* glassy TiSi2O6, one Xe atom, at one cell's bottleneck, in a ring of 4 Ti, 4 Si and 8 O atoms, centred 1.49 Å from the nearest atom of the undisturbed glass, closest contact Xe to O 2.76 Å, at the transition state: r²SCAN+rVV10 (remark: a learned potential made the glass; bonds of the glass change) q_Bader(Xe) 0.14 e, maximum atomic displacement of the glass 1.47 Å, ΔE_strain of the amorphous host 2.11 eV